Relaxed structures from a DFT study of these cases:
- tetrakis(dimethylamido)hafnium adsorbed on a full inhibitor layer of (dimethylamino)trimethylsilane (bound by SiMe3(NMe2) + H* → SiC3H9* + C2H7N; 2.5 per nm²) on amorphous Si2N2O with 1.7 NH2, 3.4 OH and 3.4 NH per nm²
- the reaction N-H* + Hf(NMe2)4 → N-Hf(NMe2)3* + HNMe2 (Hf(NMe2)4 = tetrakis(dimethylamido)hafnium) at a full inhibitor layer of (dimethylamino)trimethylsilane (bound by SiMe3(NMe2) + H* → SiC3H9* + C2H7N; 2.5 per nm²) on amorphous Si2N2O with 1.7 NH2, 3.4 OH and 3.4 NH per nm²
- the reaction O-[C3H9Si]* + Hf(NMe2)4 → O-Hf(NMe2)3* + [C3H9Si]NMe2 (Hf(NMe2)4 = tetrakis(dimethylamido)hafnium) at a full inhibitor layer of (dimethylamino)trimethylsilane (bound by SiMe3(NMe2) + H* → SiC3H9* + C2H7N; 2.5 per nm²) on amorphous Si2N2O with 1.7 NH2, 3.4 OH and 3.4 NH per nm²
- the reaction O-H* + Hf(NMe2)4 → O-Hf(NMe2)3* + HNMe2 (Hf(NMe2)4 = tetrakis(dimethylamido)hafnium) at a full inhibitor layer of (dimethylamino)trimethylsilane (bound by SiMe3(NMe2) + H* → SiC3H9* + C2H7N; 2.5 per nm²) on amorphous Si2N2O with 1.7 NH2, 3.4 OH and 3.4 NH per nm²
- tetrakis(dimethylamido)hafnium adsorbed on a full inhibitor layer of (dimethylamino)trimethylsilane (bound by SiMe3(NMe2) + H* → SiC3H9* + C2H7N; 2.5 per nm²), less one molecule per cell, on amorphous Si2N2O with 1.7 NH2, 3.4 OH and 3.4 NH per nm²
- the reaction O-H* + Hf(NMe2)4 → O-Hf(NMe2)3* + HNMe2 (Hf(NMe2)4 = tetrakis(dimethylamido)hafnium) at a full inhibitor layer of (dimethylamino)trimethylsilane (bound by SiMe3(NMe2) + H* → SiC3H9* + C2H7N; 2.5 per nm²), less one molecule per cell, on amorphous Si2N2O with 1.7 NH2, 3.4 OH and 3.4 NH per nm²
- the reaction N-H* + Hf(NMe2)4 → N-Hf(NMe2)3* + HNMe2 (Hf(NMe2)4 = tetrakis(dimethylamido)hafnium) at a full inhibitor layer of (dimethylamino)trimethylsilane (bound by SiMe3(NMe2) + H* → SiC3H9* + C2H7N; 2.5 per nm²), less one molecule per cell, on amorphous Si2N2O with 1.7 NH2, 3.4 OH and 3.4 NH per nm²
- the reaction O-[C3H9Si]* + Hf(NMe2)4 → O-Hf(NMe2)3* + [C3H9Si]NMe2 (Hf(NMe2)4 = tetrakis(dimethylamido)hafnium) at a full inhibitor layer of (dimethylamino)trimethylsilane (bound by SiMe3(NMe2) + H* → SiC3H9* + C2H7N; 2.5 per nm²), less one molecule per cell, on amorphous Si2N2O with 1.7 NH2, 3.4 OH and 3.4 NH per nm²

They can include metastable forms and reference structures, such as a clean host or a free molecule. Learned potentials proposed many of the starting structures, and made any amorphous part.

A slab (C17H72HfN42O18Si38), relaxed in r2SCAN+rVV10 with the first 43 atoms held:
188
Lattice="10.922 0 0 0.0679 10.7905 0 0 0 32.5" pbc="T T F"
H 0.708 9.594 6
H 10.115 7.177 6.79
N 0.896 10.101 6.853
H 7.609 5.787 6.981
H 4.85 7.588 7.139
H 3.106 3.447 7.18
H 0.412 4.178 7.151
H 6.426 8.573 7.28
H 3.903 5.499 7.486
H 7.761 3.693 7.649
O 9.733 1.228 7.785
H 4.053 0.94 7.923
N 7.094 8.241 7.956
Si 10.594 10.637 7.956
N 2.712 3.195 8.079
Si 4.576 6.609 8.206
Si 7.427 6.565 8.23
Si 10.137 7.73 8.165
N 9.49 9.339 8.226
N 7.232 0.273 8.261
Si 1.631 9.395 8.302
H 3.095 9.39 8.338
N 7.762 3.069 8.437
Si 1.142 3.917 8.402
H 6.286 0.528 8.525
Si 8.35 1.501 8.583
N 0.922 7.84 8.628
Si 3.59 1.934 8.909
Si 7.85 9.495 8.861
N 6.018 6.035 9.082
N 8.939 6.819 9.06
N 0.775 10.541 9.269
N 3.588 7.161 9.469
O 0.424 2.97 9.571
N 1.164 5.246 9.554
Si 1.85 6.815 9.665
O 4.874 2.335 9.835
O 2.588 1.441 10.069
Si 8.107 3.356 10.133
N 8.503 1.684 10.305
N 9.365 4.446 10.44
Si 9.002 6.091 10.548
Si 0.161 4.258 10.594
Si 1.447 0.452 10.61
N 7.661 9.652 10.62
Si 6.161 5.467 10.731
N 6.686 3.829 10.952
Si 3.832 7.186 11.176
Si 7.768 0.533 11.258
Si 5.562 2.569 11.297
O 10.339 6.622 11.28
N 2.097 7.268 11.342
O 2.44 10.043 11.255
N 7.526 6.313 11.382
O 4.798 5.906 11.501
N 0.438 1.048 11.919
N 6.264 1.098 11.961
O 4.391 8.41 12.083
Si 1.791 8.797 12.05
N 0.123 9.133 12.111
O 4.607 3.391 12.306
N 0.452 4.025 12.321
Si 7.96 9.2 12.338
Si 10.425 7.646 12.547
N 8.787 10.728 12.552
Si 10.455 10.637 12.732
Si 0.869 2.428 12.884
Si 8.022 6.401 13.017
N 8.833 7.906 12.983
N 2.488 2.252 13.329
Si 5.941 0.153 13.447
N 6.645 9.29 13.457
Si 3.724 3.381 13.641
Si 3.978 8.977 13.604
N 9.031 5.142 13.712
Si 10.785 5.081 13.692
N 0.381 6.751 13.688
N 2.301 8.709 13.691
N 4.331 10.666 13.729
O 3.234 4.818 14.205
O 0.04 2.184 14.304
N 6.888 6.389 14.265
Si 3.291 1.126 14.385
O 10.669 10.541 14.381
O 6.627 0.98 14.679
O 6.822 3.695 14.729
Si 1.368 7.712 14.745
Si 6.381 7.993 14.702
N 4.712 8.109 14.844
N 4.428 2.385 14.857
Si 7.77 5 14.927
N 0.629 4.598 15.163
Si 0.385 0.92 15.281
Si 6.072 2.373 15.331
H 4.132 7.415 15.31
N 2.068 0.613 15.451
H 0.351 3.7 15.528
Si 2.25 5.062 15.508
H 10.794 9.163 15.452
N 2.337 6.744 15.776
O 0.483 8.526 15.858
H 2.337 10.62 16.061
H 8.229 10.746 16.064
O 7.057 8.22 16.158
H 5.535 5.043 16.493
N 8.439 5.039 16.498
H 9.39 5.394 16.509
H 4.969 10.649 16.563
O 10.671 1.112 16.746
H 2.12 6.984 16.738
O 2.75 4.303 16.844
N 6.377 2.453 17.003
C 8.264 10.443 17.111
H 7.239 2.926 17.248
H 7.901 5.505 17.216
H 5.126 6.563 17.299
H 9.205 9.913 17.267
Si 6.884 9.267 17.417
C 5.271 5.491 17.451
H 4.413 9.274 17.51
C 5.181 10.05 17.451
H 6.255 1.629 17.569
H 8.214 0.554 17.711
H 0.991 3.692 18.002
H 2.582 0.847 18.107
Si 3.725 4.704 18.126
H 6.108 5.36 18.14
Si 0.156 1.374 18.341
H 10.174 3.641 18.289
H 0.545 7.143 18.344
H 5.067 10.683 18.338
H 9.795 6.58 18.4
H 1.677 10.194 18.433
H 4.231 2.325 18.537
H 10.164 8.307 18.523
C 0.213 3.215 18.595
C 1.744 0.461 18.687
H 2.901 6.981 18.754
C 10.494 7.303 18.825
C 7.036 8.349 19.036
H 7.873 7.65 19.064
C 3.973 3.181 19.156
C 2.906 5.987 19.211
H 6.124 7.79 19.259
H 7.455 3.825 19.433
H 1.883 5.728 19.493
H 9.701 10.45 19.504
C 9.835 0.728 19.583
H 8.881 1.257 19.561
H 0.373 3.47 19.648
H 2.01 0.512 19.746
H 3.061 2.95 19.713
H 7.18 9.068 19.85
H 4.78 3.334 19.878
H 3.487 6.077 20.135
H 8.95 3.531 20.334
N 10.564 7.153 20.257
C 7.914 3.862 20.434
H 5.894 5.64 20.362
H 1.601 7.944 20.506
H 10.281 0.91 20.568
H 0.298 9.136 20.661
C 0.574 8.092 20.864
N 7.854 5.186 21.018
H 7.388 3.119 21.056
C 6.492 5.594 21.283
Hf 9.55 6.112 21.679
H 6.468 6.583 21.744
H 8.841 9.031 21.771
H 1.545 3.577 21.906
H 1.695 5.34 21.851
H 5.983 4.888 21.96
H 0.59 7.973 21.956
C 1.251 4.513 22.409
N 10.737 4.657 22.479
H 10.338 2.597 22.773
C 8.681 8.815 22.831
N 8.945 7.42 23.117
H 7.644 9.091 23.074
C 10.127 3.578 23.228
H 9.038 3.693 23.261
H 1.708 4.496 23.41
H 9.339 9.483 23.409
H 10.491 3.541 24.266
C 8.778 7.116 24.521
H 8.992 6.062 24.716
H 7.752 7.319 24.862
H 9.454 7.712 25.152

A slab (C17H72HfN42O18Si38), relaxed in r2SCAN+rVV10 with the first 43 atoms held:
188
Lattice="10.922 0 0 0.0679 10.7905 0 0 0 32.5" pbc="T T F"
H 0.708 9.594 6
H 10.115 7.177 6.79
N 0.896 10.101 6.853
H 7.609 5.787 6.981
H 4.85 7.588 7.139
H 3.106 3.447 7.18
H 0.412 4.178 7.151
H 6.426 8.573 7.28
H 3.903 5.499 7.486
H 7.761 3.693 7.649
O 9.733 1.228 7.785
H 4.053 0.94 7.923
N 7.094 8.241 7.956
Si 10.594 10.637 7.956
N 2.712 3.195 8.079
Si 4.576 6.609 8.206
Si 7.427 6.565 8.23
Si 10.137 7.73 8.165
N 9.49 9.339 8.226
N 7.232 0.273 8.261
Si 1.631 9.395 8.302
H 3.095 9.39 8.338
N 7.762 3.069 8.437
Si 1.142 3.917 8.402
H 6.286 0.528 8.525
Si 8.35 1.501 8.583
N 0.922 7.84 8.628
Si 3.59 1.934 8.909
Si 7.85 9.495 8.861
N 6.018 6.035 9.082
N 8.939 6.819 9.06
N 0.775 10.541 9.269
N 3.588 7.161 9.469
O 0.424 2.97 9.571
N 1.164 5.246 9.554
Si 1.85 6.815 9.665
O 4.874 2.335 9.835
O 2.588 1.441 10.069
Si 8.107 3.356 10.133
N 8.503 1.684 10.305
N 9.365 4.446 10.44
Si 9.002 6.091 10.548
Si 0.161 4.258 10.594
Si 1.449 0.449 10.611
N 7.658 9.652 10.614
Si 6.163 5.466 10.73
N 6.687 3.83 10.95
Si 3.834 7.175 11.176
Si 7.768 0.533 11.253
Si 5.563 2.574 11.298
O 10.339 6.62 11.279
N 2.099 7.261 11.343
O 2.442 10.038 11.257
N 7.527 6.308 11.387
O 4.793 5.891 11.495
N 0.433 1.039 11.914
N 6.274 1.11 11.965
O 4.408 8.384 12.092
Si 1.797 8.789 12.053
N 0.129 9.121 12.115
O 4.618 3.401 12.316
N 0.427 4.024 12.327
Si 7.963 9.196 12.326
N 8.788 10.723 12.542
Si 10.424 7.637 12.552
Si 10.452 10.627 12.723
Si 0.854 2.427 12.877
Si 8.013 6.397 13.029
N 8.829 7.902 12.984
N 2.484 2.256 13.28
Si 5.956 0.162 13.444
N 6.649 9.301 13.439
Si 3.702 3.389 13.629
Si 3.999 8.973 13.604
Si 10.764 5.071 13.721
N 0.377 6.739 13.693
N 2.323 8.685 13.688
N 4.345 10.665 13.688
N 9.009 5.156 13.763
O 3.222 4.806 14.242
Si 3.289 1.115 14.317
O 0.046 2.164 14.302
N 6.858 6.397 14.26
O 10.645 10.519 14.375
O 6.611 0.991 14.698
Si 1.38 7.692 14.738
Si 6.409 8.024 14.695
N 4.384 2.385 14.845
O 6.834 3.649 14.772
N 4.739 8.16 14.888
Si 7.716 5.002 14.958
Si 0.412 0.885 15.244
N 0.631 4.574 15.169
N 2.082 0.537 15.343
Si 6.005 2.368 15.349
H 4.17 7.43 15.313
H 10.812 9.149 15.437
Si 2.234 5.043 15.546
H 0.262 3.766 15.646
N 2.345 6.731 15.775
O 0.508 8.524 15.853
H 2.341 10.476 15.858
O 7.203 8.304 16.077
H 8.023 0.287 16.249
N 8.238 5.049 16.564
O 10.802 1.047 16.749
H 2.128 7.011 16.725
O 2.7 4.321 16.931
H 8.671 5.885 16.93
H 5.003 10.353 16.919
N 6.127 2.413 17.061
H 9.285 10.098 17.073
C 8.307 10.564 17.185
H 7.691 4.565 17.261
H 4.734 6.669 17.303
H 5.343 1.994 17.544
H 6.98 2.038 17.456
Si 7.113 9.19 17.459
H 2.802 1.623 17.79
H 5.579 5.193 17.781
C 5.366 9.773 17.771
H 4.676 8.939 17.918
H 8.325 0.503 17.991
C 4.805 5.905 18.078
H 2.658 10.676 18.051
Si 0.426 1.041 18.319
C 2.282 0.877 18.392
Si 3.203 5.01 18.358
H 0.234 3.497 18.479
H 0.884 5.919 18.642
H 2.057 7.237 18.718
H 8.783 7.889 18.717
H 10.861 9.447 18.695
H 5.319 10.407 18.661
C 7.719 8.101 18.849
H 7.188 7.149 18.881
C 10.752 2.647 19.038
H 9.661 2.712 18.989
C 1.883 6.193 18.994
H 5.127 6.396 19.001
C 10.771 10.365 19.281
H 2.609 0.967 19.432
H 4.216 2.974 19.39
H 9.191 5.368 19.484
H 9.736 10.463 19.609
C 3.473 3.722 19.672
H 7.603 8.583 19.824
H 7.28 0.382 19.942
H 2.551 3.209 19.947
H 7.008 2.132 20.024
H 6.771 4.827 20.04
H 0.115 2.756 20.089
H 1.858 6.165 20.087
H 0.473 10.246 20.171
C 7.013 1.211 20.613
H 3.846 4.237 20.563
C 9.371 5.382 20.57
H 10.406 5.073 20.728
H 9.269 6.427 20.9
H 5.981 1.023 20.955
C 7.08 4.896 21.095
N 8.462 4.505 21.272
H 6.895 5.93 21.425
N 7.936 1.318 21.717
H 6.413 4.242 21.668
H 1.591 1.678 21.778
H 8.475 10.049 21.895
H 0.25 0.644 22.296
H 1.44 4.158 22.31
C 8.006 0.094 22.489
Hf 8.893 2.936 22.489
C 0.834 1.528 22.564
N 10.894 2.676 22.704
H 7.086 10.58 22.868
C 0.697 3.875 23.072
H 10.934 4.726 23.185
H 8.662 0.22 23.36
H 1.376 1.31 23.496
H 6.12 2.782 23.647
H 1.229 3.759 24.028
N 8.06 3.206 24.339
C 6.633 3.11 24.557
H 6.193 4.073 24.861
H 6.392 2.381 25.347
H 9.834 3.622 25.382
C 8.756 3.568 25.554
H 8.428 4.545 25.941
H 8.586 2.832 26.355

A slab (C17H72HfN42O18Si38), relaxed in r2SCAN+rVV10 with the first 43 atoms held:
188
Lattice="10.922 0 0 0.0679 10.7905 0 0 0 32.5" pbc="T T F"
H 0.708 9.594 6
H 10.115 7.177 6.79
N 0.896 10.101 6.853
H 7.609 5.787 6.981
H 4.85 7.588 7.139
H 3.106 3.447 7.18
H 0.412 4.178 7.151
H 6.426 8.573 7.28
H 3.903 5.499 7.486
H 7.761 3.693 7.649
O 9.733 1.228 7.785
H 4.053 0.94 7.923
N 7.094 8.241 7.956
Si 10.594 10.637 7.956
N 2.712 3.195 8.079
Si 4.576 6.609 8.206
Si 7.427 6.565 8.23
Si 10.137 7.73 8.165
N 9.49 9.339 8.226
N 7.232 0.273 8.261
Si 1.631 9.395 8.302
H 3.095 9.39 8.338
N 7.762 3.069 8.437
Si 1.142 3.917 8.402
H 6.286 0.528 8.525
Si 8.35 1.501 8.583
N 0.922 7.84 8.628
Si 3.59 1.934 8.909
Si 7.85 9.495 8.861
N 6.018 6.035 9.082
N 8.939 6.819 9.06
N 0.775 10.541 9.269
N 3.588 7.161 9.469
O 0.424 2.97 9.571
N 1.164 5.246 9.554
Si 1.85 6.815 9.665
O 4.874 2.335 9.835
O 2.588 1.441 10.069
Si 8.107 3.356 10.133
N 8.503 1.684 10.305
N 9.365 4.446 10.44
Si 9.002 6.091 10.548
Si 0.161 4.258 10.594
Si 1.447 0.452 10.611
N 7.66 9.651 10.618
Si 6.161 5.467 10.731
N 6.686 3.829 10.952
Si 3.832 7.184 11.176
Si 7.767 0.532 11.255
Si 5.563 2.568 11.298
O 10.339 6.621 11.279
N 2.097 7.267 11.342
O 2.441 10.042 11.255
N 7.526 6.311 11.384
O 4.797 5.904 11.501
N 0.44 1.046 11.921
N 6.265 1.098 11.96
O 4.392 8.408 12.082
Si 1.792 8.796 12.05
N 0.124 9.131 12.11
O 4.615 3.388 12.316
N 0.45 4.024 12.322
Si 7.96 9.198 12.335
Si 10.426 7.645 12.546
N 8.787 10.727 12.547
Si 10.454 10.635 12.731
Si 0.868 2.428 12.888
Si 8.023 6.401 13.019
N 8.834 7.906 12.982
N 2.489 2.253 13.33
Si 5.945 0.153 13.445
N 6.646 9.291 13.453
Si 3.726 3.38 13.647
Si 3.98 8.976 13.603
N 9.032 5.146 13.72
Si 10.787 5.08 13.697
N 0.381 6.75 13.688
N 2.304 8.706 13.69
N 4.334 10.665 13.728
O 3.244 4.817 14.216
O 0.04 2.179 14.306
N 6.89 6.392 14.266
Si 3.289 1.122 14.382
O 10.656 10.537 14.382
O 6.637 0.983 14.674
Si 1.368 7.711 14.745
Si 6.384 7.996 14.701
O 6.817 3.698 14.753
N 4.714 8.107 14.842
N 4.425 2.378 14.864
Si 7.771 5.001 14.933
N 0.639 4.596 15.162
Si 0.38 0.91 15.278
Si 6.068 2.368 15.336
H 4.133 7.408 15.302
N 2.064 0.602 15.441
Si 2.256 5.061 15.516
H 10.786 9.153 15.459
H 0.337 3.717 15.554
N 2.338 6.745 15.777
O 0.482 8.52 15.86
H 2.332 10.606 16.048
H 8.135 0.034 16.196
O 7.065 8.244 16.151
N 8.444 5.033 16.497
H 4.961 10.654 16.549
H 5.581 5 16.587
H 9.33 5.522 16.553
O 10.671 1.085 16.748
H 2.12 6.988 16.738
O 2.754 4.313 16.862
N 6.361 2.432 17.015
H 5.089 6.578 17.219
C 8.229 10.446 17.219
H 7.265 2.822 17.255
H 7.848 5.316 17.262
H 9.172 9.91 17.345
Si 6.847 9.252 17.435
C 5.147 10.043 17.434
C 5.257 5.531 17.481
H 4.373 9.27 17.461
H 6.201 1.597 17.558
H 8.167 0.506 17.891
H 2.625 0.999 18.04
H 0.909 3.759 17.951
H 10.088 3.625 18.186
Si 3.704 4.757 18.151
H 6.06 5.501 18.221
Si 0.181 1.408 18.325
H 5.013 10.664 18.327
H 0.389 7.027 18.382
H 1.804 10.311 18.44
C 0.138 3.255 18.532
H 9.693 6.351 18.603
C 1.824 0.592 18.655
H 4.339 2.423 18.677
H 2.822 7.036 18.715
H 9.953 8.103 18.688
C 10.379 7.125 18.955
H 7.692 7.501 19.033
C 6.949 8.3 19.042
C 3.961 3.275 19.237
C 2.863 6.056 19.198
H 5.983 7.859 19.301
H 7.264 3.883 19.414
H 1.852 5.78 19.506
H 9.831 10.432 19.524
C 9.94 0.712 19.617
H 0.254 3.541 19.583
H 2.111 0.69 19.705
H 8.974 1.216 19.662
H 3.021 2.995 19.718
H 7.219 8.989 19.851
H 4.683 3.513 20.023
H 3.455 6.191 20.111
H 8.787 3.434 20.201
C 7.781 3.821 20.385
N 10.589 6.988 20.379
H 1.532 8.002 20.441
H 5.91 5.745 20.487
H 10.437 0.884 20.579
H 0.121 9.033 20.733
C 0.537 8.029 20.904
H 7.239 3.071 20.986
N 7.845 5.103 21.054
C 6.528 5.601 21.386
H 1.748 4.69 21.561
H 1.367 2.961 21.657
Hf 9.621 5.834 21.755
H 6.593 6.565 21.896
H 5.983 4.905 22.046
H 0.673 7.91 21.985
H 8.542 8.462 22.011
C 1.246 3.932 22.165
N 10.777 4.269 22.349
H 10.098 2.281 22.656
C 10.077 3.272 23.137
H 1.776 3.855 23.127
C 8.675 8.315 23.091
H 9.022 3.546 23.266
N 9.23 7.005 23.367
H 9.333 9.123 23.449
H 7.691 8.454 23.566
H 10.515 3.161 24.141
C 9.463 6.789 24.774
H 9.893 5.799 24.941
H 10.161 7.533 25.191
H 8.532 6.858 25.358

A slab (C9H48N38O18Si38), relaxed in r2SCAN+rVV10 with the first 43 atoms held:
151
Lattice="10.922 0 0 0.0679 10.7905 0 0 0 27.5" pbc="T T F"
H 0.708 9.594 6
H 10.115 7.177 6.79
N 0.896 10.101 6.853
H 7.609 5.787 6.981
H 4.85 7.588 7.139
H 3.106 3.447 7.18
H 0.412 4.178 7.151
H 6.426 8.573 7.28
H 3.903 5.499 7.486
H 7.761 3.693 7.649
O 9.733 1.228 7.785
H 4.053 0.94 7.923
N 7.094 8.241 7.956
Si 10.594 10.637 7.956
N 2.712 3.195 8.079
Si 4.576 6.609 8.206
Si 7.427 6.565 8.23
Si 10.137 7.73 8.165
N 9.49 9.339 8.226
N 7.232 0.273 8.261
Si 1.631 9.395 8.302
H 3.095 9.39 8.338
N 7.762 3.069 8.437
Si 1.142 3.917 8.402
H 6.286 0.528 8.525
Si 8.35 1.501 8.583
N 0.922 7.84 8.628
Si 3.59 1.934 8.909
Si 7.85 9.495 8.861
N 6.018 6.035 9.082
N 8.939 6.819 9.06
N 0.775 10.541 9.269
N 3.588 7.161 9.469
O 0.424 2.97 9.571
N 1.164 5.246 9.554
Si 1.85 6.815 9.665
O 4.874 2.335 9.835
O 2.588 1.441 10.069
Si 8.107 3.356 10.133
N 8.503 1.684 10.305
N 9.365 4.446 10.44
Si 9.002 6.091 10.548
Si 0.161 4.258 10.594
Si 1.449 0.449 10.611
N 7.659 9.652 10.615
Si 6.162 5.466 10.73
N 6.687 3.829 10.95
Si 3.834 7.176 11.177
Si 7.767 0.533 11.253
Si 5.563 2.572 11.298
O 10.339 6.62 11.278
N 2.099 7.263 11.343
O 2.443 10.039 11.257
N 7.526 6.309 11.386
O 4.794 5.892 11.497
N 0.434 1.04 11.914
N 6.271 1.107 11.962
O 4.405 8.386 12.094
Si 1.797 8.791 12.054
N 0.129 9.124 12.115
O 4.619 3.398 12.317
N 0.435 4.023 12.324
Si 7.962 9.199 12.33
Si 10.425 7.64 12.549
N 8.789 10.725 12.541
Si 10.453 10.629 12.727
Si 0.86 2.425 12.876
Si 8.013 6.401 13.026
N 8.831 7.903 12.979
N 2.488 2.251 13.288
Si 5.954 0.164 13.445
N 6.651 9.303 13.445
Si 3.71 3.382 13.636
Si 3.997 8.971 13.608
N 9.014 5.149 13.743
Si 10.77 5.073 13.707
N 0.377 6.741 13.689
N 2.32 8.688 13.689
N 4.344 10.663 13.698
O 3.221 4.803 14.233
Si 3.29 1.113 14.331
O 0.048 2.167 14.3
N 6.874 6.405 14.27
O 10.645 10.525 14.378
O 6.617 1.001 14.688
Si 1.377 7.696 14.74
Si 6.41 8.028 14.704
N 4.395 2.376 14.849
O 6.799 3.704 14.819
N 4.738 8.151 14.884
Si 7.748 5.017 14.959
N 0.619 4.583 15.168
Si 0.405 0.89 15.253
H 4.172 7.429 15.324
N 2.078 0.549 15.362
Si 6.021 2.374 15.358
Si 2.23 5.045 15.533
H 10.789 9.134 15.46
H 0.288 3.73 15.591
N 2.34 6.73 15.776
O 0.499 8.514 15.858
H 2.344 10.515 15.915
O 7.174 8.307 16.102
H 8.071 0.238 16.27
N 8.39 5.067 16.532
H 9.174 5.694 16.664
H 2.106 6.99 16.728
O 10.776 1.068 16.751
H 5.442 5.081 16.758
O 2.693 4.313 16.908
H 4.975 10.417 16.89
N 6.204 2.414 17.055
C 8.279 10.56 17.244
H 7.744 5.158 17.304
H 5.041 6.704 17.34
H 9.271 10.109 17.25
H 7.137 2.646 17.37
Si 7.062 9.201 17.478
H 5.879 1.607 17.568
C 5.112 5.654 17.626
C 5.313 9.813 17.737
H 2.844 1.493 17.783
H 4.604 8.987 17.838
H 8.196 0.544 18.009
H 0.534 3.717 18.149
H 2.459 10.612 18.147
Si 3.496 4.941 18.223
Si 0.403 1.256 18.31
C 2.221 0.866 18.421
H 5.879 5.561 18.399
H 9.847 3.199 18.644
H 5.237 10.42 18.646
H 2.619 7.274 18.656
H 8.532 7.639 18.695
C 10.915 3.01 18.781
H 1.371 6.051 18.938
C 7.586 8.139 18.923
C 2.439 6.266 19.04
H 4.389 2.801 19.101
H 10.649 9.821 19.135
H 6.849 7.377 19.184
C 10.524 0.059 19.5
H 2.555 0.977 19.456
C 3.798 3.626 19.497
H 9.483 0.275 19.736
H 0.244 3.223 19.824
H 7.751 8.76 19.808
H 2.867 3.232 19.904
H 2.656 6.3 20.111
H 4.357 4.079 20.321
H 0.172 0.104 20.434

A slab (C9H48N38O18Si38), relaxed in r2SCAN+rVV10 with the first 43 atoms held:
151
Lattice="10.922 0 0 0.0679 10.7905 0 0 0 27.5" pbc="T T F"
H 0.708 9.594 6
H 10.115 7.177 6.79
N 0.896 10.101 6.853
H 7.609 5.787 6.981
H 4.85 7.588 7.139
H 3.106 3.447 7.18
H 0.412 4.178 7.151
H 6.426 8.573 7.28
H 3.903 5.499 7.486
H 7.761 3.693 7.649
O 9.733 1.228 7.785
H 4.053 0.94 7.923
N 7.094 8.241 7.956
Si 10.594 10.637 7.956
N 2.712 3.195 8.079
Si 4.576 6.609 8.206
Si 7.427 6.565 8.23
Si 10.137 7.73 8.165
N 9.49 9.339 8.226
N 7.232 0.273 8.261
Si 1.631 9.395 8.302
H 3.095 9.39 8.338
N 7.762 3.069 8.437
Si 1.142 3.917 8.402
H 6.286 0.528 8.525
Si 8.35 1.501 8.583
N 0.922 7.84 8.628
Si 3.59 1.934 8.909
Si 7.85 9.495 8.861
N 6.018 6.035 9.082
N 8.939 6.819 9.06
N 0.775 10.541 9.269
N 3.588 7.161 9.469
O 0.424 2.97 9.571
N 1.164 5.246 9.554
Si 1.85 6.815 9.665
O 4.874 2.335 9.835
O 2.588 1.441 10.069
Si 8.107 3.356 10.133
N 8.503 1.684 10.305
N 9.365 4.446 10.44
Si 9.002 6.091 10.548
Si 0.161 4.258 10.594
Si 1.449 0.451 10.61
N 7.654 9.658 10.613
Si 6.164 5.468 10.73
N 6.687 3.831 10.951
Si 3.835 7.175 11.175
O 2.447 10.04 11.249
Si 7.766 0.539 11.258
Si 5.561 2.577 11.299
O 10.343 6.614 11.275
N 2.1 7.261 11.342
N 7.527 6.311 11.388
O 4.798 5.897 11.5
N 0.434 1.039 11.916
N 6.28 1.123 11.985
Si 1.801 8.793 12.044
O 4.406 8.386 12.09
N 0.131 9.12 12.096
O 4.598 3.408 12.296
N 0.422 4.017 12.333
Si 7.965 9.199 12.32
Si 10.429 7.638 12.542
N 8.792 10.724 12.539
Si 10.456 10.621 12.715
Si 0.852 2.421 12.889
Si 8.018 6.403 13.029
N 8.836 7.906 12.974
N 2.481 2.248 13.29
N 6.654 9.308 13.431
Si 5.964 0.166 13.462
Si 3.709 3.376 13.626
Si 3.999 8.973 13.603
Si 10.757 5.072 13.718
N 0.376 6.739 13.687
N 2.319 8.697 13.681
N 4.352 10.661 13.694
N 9 5.154 13.764
Si 3.295 1.109 14.325
O 0.053 2.148 14.324
O 3.234 4.784 14.263
N 6.869 6.422 14.265
O 10.659 10.499 14.36
O 6.626 0.961 14.745
O 6.778 3.68 14.737
Si 1.379 7.697 14.725
Si 6.417 8.048 14.69
N 4.409 2.368 14.821
N 4.744 8.157 14.882
Si 7.687 5.015 14.956
N 0.627 4.583 15.17
Si 0.413 0.853 15.252
Si 6.031 2.362 15.344
H 4.194 7.4 15.282
N 2.089 0.533 15.359
Si 2.235 5.051 15.546
H 10.785 9.119 15.456
H 0.315 3.717 15.583
N 2.364 6.738 15.735
O 0.507 8.51 15.854
H 2.365 10.488 15.891
O 7.214 8.372 16.06
N 8.068 5.089 16.596
H 7.974 0.405 16.712
H 2.306 7.08 16.684
O 10.778 0.955 16.757
H 5.026 10.476 16.863
N 6.291 2.404 17.039
O 2.673 4.37 16.966
H 8.699 5.781 16.967
H 8.025 4.242 17.144
H 9.188 10.061 17.377
H 6.192 1.535 17.544
H 5.769 3.125 17.522
Si 6.989 9.119 17.506
C 8.206 10.5 17.533
H 4.504 8.982 17.623
C 5.249 9.775 17.672
H 4.54 6.433 17.801
H 2.659 1.821 17.865
H 2.736 0.066 18.002
H 0.629 6.64 17.988
Si 0.406 0.78 18.321
H 0.293 9.103 18.253
C 2.26 0.961 18.404
H 0.052 5.045 18.43
H 8.159 0.266 18.472
Si 2.537 5.088 18.466
C 3.806 6.464 18.61
H 3.338 7.452 18.594
H 5.125 10.3 18.624
C 0.814 5.793 18.654
H 6.794 6.972 18.744
H 8.437 7.615 18.818
C 7.378 7.888 18.853
H 10.752 3.09 19.012
C 0.148 9.867 19.022
H 9.369 2.015 19.18
C 10.45 2.088 19.316
H 10.075 9.737 19.447
H 2.562 1.027 19.453
H 4.354 6.395 19.553
H 3.818 3.337 19.683
H 0.653 6.138 19.68
C 2.877 3.872 19.829
H 7.179 8.304 19.845
H 0.88 9.683 19.814
H 2.085 3.138 19.954
H 10.666 1.983 20.382
H 2.959 4.439 20.761
